substitutional Ti on the B site (Ti_B) in freestanding monolayer h-BN by HSE06 (remark: such sites, shapes and spins missed their lab check) → total magnetic moment (spin only) in charge state +1 0.0 μB, nearest-neighbour Ti–N distance in charge state +1 1.81 angstrom, net Bader charge of Ti in the +1 charge state 2.02 e, total magnetic moment (spin only) in charge state 0 1 μB, nearest-neighbour Ti–N distance in charge state 0 1.86 angstrom, net Bader charge of Ti in the 0 charge state 1.67 e